First-principles data

At the HISS level, C on Si's site next to F on O's site in alpha-quartz SiO2 [P3221] (net spin 1 μB at charge 0 and 0 μB at charge -1, in a metastable form at charge -1) (remark: it has rearranged away from the named sites; such barriers missed their lab check, and real ones can be far lower) shows an electron capture barrier E_b (classical, CCD, initial charge state q = 0) of 0.02 eV and a non-radiative electron-capture barrier by Marcus theory, starting from charge state 0 of 0.02 eV.
At the ωB97M-V/SMD//B3LYP-D4 level, the first transition state in the aqueous cleavage of the Si-N bond of Si(CH3)(NH2)2-NHSiH3 (a cluster model of SiCN) by H2PO4⁻ (3 further explicit waters, etchant at 1 mol/L, associative path; at this point: Si-O forms) shows a Si-N Wiberg bond order (bond to the leaving group) of 0.80, a q_IAO(central Si) of 1.64 e, an IAO charge on the leaving N of -1.17 e and a WBI(Si–O, forming) of 0.23.
At the r2SCAN meta-GGA level, O at an interstitial site in hexagonal TaSi2 (tantalum disilicide) [P6_222, hexagonal] (ground-state configuration, O adjacent to 2 Si) shows an O Bader charge of -1.72 e and a Bader atomic volume of oxygen of 9.8 Å^3.
According to rev-vdW-DF2 on r2SCAN+rVV10 geometries, the reaction P-O + CH3OH → P-OCH3 + H-O of one molecule with one P-O bond in borophosphosilicate glass (BPSG) with 3 B and 2 P atoms per 14 Si atoms (Si28B6P4O75 cell) (one typical scissile bond of 1.59 Å, first coordination shell of the attacked P: 4 O, of the leaving O: 1 P and 1 Si subtending 129°) (remark: not checked against measurements; the glass is a bond-switching model) has a reactant complex energy with respect to the isolated molecule and the empty glass of 0.23 eV.
According to HSE06 on r2SCAN geometries, a Zn atom (bonded to 4 O; 3.14 Å from the defect) at interstitial H (charge -1; as H on metal; nearest metals Ga at 1.5 Å, Ga at 2.6 Å, Ga at 2.8 Å, Ga at 3.1 Å and Zn at 3.1 Å) in amorphous oxide of Ga and Zn in the atomic ratio 2:1 (remark: such values missed their lab check; a learned potential made the glass; usually not the lowest form at this charge; includes a lasting rearrangement of the glass; the sign means little, as η is near 1) has a ⁶⁷Zn quadrupole coupling constant (C_Q) of -16.5 MHz.
According to r2SCAN ΔSCF on r2SCAN+rVV10 geometries, a C atom (in C2H5; bonded to 3 H and C) of reacted GaEt3 (split into C4H10Ga (on Ge) and C2H5 (on Ge)) on adsorbate-free Ge(100) with buckled Ge-Ge dimers in a p(2×2) arrangement (surface coverage 0.78 nm⁻²) (remark: its lab check passed, but had no case like this; other products may be lower) has a C 1s binding energy (referenced to the vacuum level of the adsorbate-free surface, calibrated to one measured line) of 289.38 eV.
According to HSE06 ΔSCF on r2SCAN+rVV10 geometries, a surface Hf atom (bonded to 4 O and 4 F; 2.4 Å below the adsorbate-free surface's top heavy atom; one of 3 alike) beside intact adsorbed Sn(NMe2)4 on fluorinated monoclinic HfO2(-111), with 18.3 F per nm² (coverage 0.76 per nm²) (remark: its lab check passed, but had no case like this; the surface is metastable, as it has a lower form; its calibration, in a metal, may not carry over; a bond of the surface opens; less sure for a transition metal in a compound) has a Hf 4f7/2 binding energy (referenced to the vacuum level of the adsorbate-free surface, calibrated to one measured line) of 24.74 eV.
At the optB88-vdW//rev-vdW-DF2 level, the Ir(111) surface step CH3CH2OH(a) → CH2CH2OH(a) + H(a) (1.9 MeCp/nm² preadsorbed) (supercell area of 1.61 nm²) (remark: the same calculation in rev-vdW-DF2 missed its lab check on clean surfaces' barriers; it binds differently on the clean surface; the clean surface's cell may differ in width) shows a change in transition-state energy from the clean surface, with both energies relative to the gas of 0.32 eV.
According to r2SCAN with semicore states, a Ga atom (bonded to 4 O at 1.80 to 1.90 Å) in a-In–Ga–Zn–O with cation ratio In:Ga:Zn = 2:1:2 (quenched sample no. 5, free of defects) (remark: such values missed their lab check; a learned potential made the glass) has a ⁷¹Ga quadrupole coupling C_Q (eQV_zz/h) of -20.3 MHz.
According to r2SCAN+rVV10, the reaction H* + H* → H2(g) (recombinative desorption) at an adatom and the nearest rest atom (Ge-H and Sn-H) on otherwise adsorbate-free Ge(111)-2×2 with adatoms (1.66 nm² supercell) (remark: this method missed its lab check on barriers) has a barrier height of 1.15 eV and a backward barrier from the adsorbed products of 1.04 eV.
According to HSE06 hybrid DFT, Ti at the Zr position next to an O vacancy in monoclinic zirconium(IV) oxide (charge 0, spin 1, on the O site with 3 Zr at a mean 2.09 Å, about C1 symmetry, nucleus: Ti with 6 O at 2.04 to 2.28 Å, part of the defect and with the most spin) (remark: transition-metal guests' couplings missed their lab check; much of the isotropic part may be the PAW potential's error; the orbital term is left out, and may be large) has a ⁴⁷Ti isotropic hyperfine coupling constant of 13.7 MHz.
At the HSE06 hybrid DFT level, Te at the O position in monoclinic gallium sesquioxide (charge +1, spin 1/2, on the O site with 3 Ga at a mean 1.91 Å, about Cs symmetry, nucleus: Te with 4 Ga at 2.51 to 3.11 Å and 2 O at 2.74 Å, part of the defect and with the most spin) (remark: this charge is never the stable one; the isotropic part lacks core polarization; in a test radical the isotropic part was over 25% off the all-electron value) shows a principal component of the ¹²⁵Te A tensor smallest in absolute value of 284 MHz, a ¹²⁵Te hyperfine tensor eigenvalue middle in magnitude of 285 MHz and a tellurium-125 hyperfine principal value, largest by magnitude of -2194 MHz.
According to r2SCAN ΔSCF on r2SCAN+rVV10 geometries, a surface Si atom (bonded to 3 N, and to O of the adsorbate; 0.3 Å below the adsorbate-free surface's top heavy atom) beside reacted HCOOH (split into OH (on Si) and CHO (on N and Si)) on clean β-Si3N4(0001) surface (surface coverage 0.67 nm⁻²) (remark: its lab check passed, but had no case like this; the surface is metastable, as it has a lower form; other products may be lower) has a Si 2p3/2 binding energy (referenced to the vacuum level of the adsorbate-free surface, calibrated to one measured line) of 107.09 eV, a Si 2p3/2 core-level shift with respect to the substrate line of 0.28 eV, an initial-state contribution to the Si 2p3/2 core-level shift relative to the substrate peak of 0.11 eV and a Si 2p3/2 XPS shift due to final-state effects, measured from the substrate's own peak of 0.17 eV.
According to rev-vdW-DF2, a parallel bilayer of CdI2-type ZnCl2 on HfS2 in AbC CaB stacking (stacking notation starts at the bottom, capitals mark anions, common in-plane lattice imposed on the layers) (remark: not checked against measurements) has a relative energy with respect to AbC AbC stacking of 58.18 meV per unit cell, a spacing of the atomic planes bounding the van der Waals gap of 3.564 Å and an electrostatic potential offset between vacuum plateaus (top minus bottom) of 102.4 mV.
According to rev-vdW-DF2, BH3* → BH2* + H* on Ru(10-15) already carrying 11.8 × 10¹⁴ B adatoms/cm² (supercell area of 1.35 nm²) (remark: not checked against measurements) has a reaction energy with each species adsorbed separately of -0.17 eV.
At the r2SCAN+rVV10 level, B substituting for Zn at the 180° domain wall on (21-30) in wurtzite ZnO (stepped IDB* (a kink each 2½ cells), propagating through movement of those kinks, net defect charge +1, one defect in each 89 Å² of wall) (remark: not checked against measurements) shows an E_b of the pristine domain wall (same wall area) of 0.491 eV.